Simulation summary

crystal; space group; method; result
Dy₂GeAt₂; R-3m; r2SCAN+rVV10; "m_e* in the ab plane 0.24 m0; electron effective mass m_e* along the c direction 7.1 m0"
ordered Ta₀.₅Nb₀.₅S₂; P-6m2; r2SCAN+rVV10; "imaginary part of the interband dielectric function at 0.5 eV 0.85; imaginary part of the interband dielectric function at 0.75 eV 2.2; imaginary part of the interband dielectric function at 1 eV 0.57; imaginary part of the interband dielectric function at 1.25 eV 0.76; imaginary part of the interband dielectric function at 1.5 eV 3.4; imaginary part of the interband dielectric function at 2 eV 4.3"
AgLaCa₂Se₄; P2/m; r2SCAN+rVV10; V/N 26.1 Å^3/atom
La4CoBi; C2/c; r2SCAN; "La–Co nearest-neighbor distance 2.48 Å; La–Bi nearest-neighbor distance 3.47 Å"
AmAlRa₂O₅; P2₁; r2SCAN; "Am-projected spin moment magnitude from a calculation with spin-orbit coupling 5.09 μ_B; total spin moment (SOC included) 5.84 μB per formula unit"
InNa₂F₅; Cmcm; r2SCAN; "energy above the ground-state hull 27 meV per atom; cohesion energy 4.02 eV/atom; calculated density 3.30 g/cm3"
PaBrCl₃; C2/m; r2SCAN+rVV10; "electron effective mass m_e* along the c direction 11 m0; m_e*[010] 11 m0; electron effective mass perpendicular to the bc plane 32 m0"
Y4CuAg2Zn; R-3m; r2SCAN; "Y–Cu nearest-neighbor distance 3.04 Å; Y–Ag nearest-neighbor distance 3.06 Å; Y–Zn nearest-neighbor distance 3.11 Å"
Fe₂NdSi₂; I4/mmm; r2SCAN; "unscreened intraband plasma energy 3.84 eV; unscreened plasma energy (minimum over polarisation directions) 3.49 eV; lowest-energy plasmon 16.01 eV; percentage of solar radiation absorbed by an opaque slab 48 %; daylight transmittance of a 10 nm film 33 %; width of the energy range where the principal components of Re ε differ in sign 0.00 eV"
Mn₃SbP₆O₂₄; R3; r2SCAN+U; magnetization M 0.06 μB/atom
C₈H₁₁Cl₂CuN₂; P-1; r2SCAN+rVV10; "hole effective mass m_h* at 7° from [001] 17 m0; hole effective mass at 15° from the a* axis 34 m0"
Au₆PdSc; C2/m; r2SCAN; bulk elastic modulus 148 GPa